Computed values

- InGaSSe2 in Cc: HSE12s calculated band-gap energy 2.19 eV
- FeCuC5N6O in I4mm, ε_biax = +2.4% in the (001) plane, all other strains zero: SevenNet-l3i5+D3(BJ) (machine-learned potential) lowest zone-centre optic mode frequency (negative when imaginary) -62.49 cm-1
- RbNa2P in Pmmn: r2SCAN volume 29.9 Å³/atom
- MgBe4CdTe6 in P3: optPBE-vdW average electron effective mass 0.64 m_0
- Ni4SnSiO8 in F-43m, at 4 GPa: rigid-ion Morse (force field) volume 10.3 Å³/atom
- Sr2Ni2Ru2Si3Ge in C2, (001) plane strained biaxially by -0.75%: PET-OMat-S (machine-learned potential) (remark: without LO-TO splitting) maximum zone-center phonon frequency (no LO-TO splitting) 405 cm-1
- ZrS2 in R-3m, +3% biaxial strain in the (0001) plane: PBEsol on HSE06 bands + SOC mean mobility of electrons over crystal directions at 300 K 39.36 cm²/(V s), average electron mobility μ_e parallel to the strain plane at 300 K 43.72 cm²/(V s), cross-plane electron mobility (normal to the strained plane, 300 K) 30.65 cm²/(V s) [experimental value: ZrS2 (C6 (CdI2 type), P-3m1): electron mobility = 4.3 cm²/(V s) (single crystal, 1.1e+18 carriers per cm³, in the basal plane, 298 K, Hall mobility, n-type)]
- Fe2Ga2S5 in P-3m1: HSE06 (remark: not the ground state) largest on-site spin moment 3.626 μ_B